Calculations on K2YSbTe4 (space group P2/m) with BLYP yield a computed widest gap near the Fermi level of 1.289 eV and a computed gap between filled and empty levels of 1.289 eV.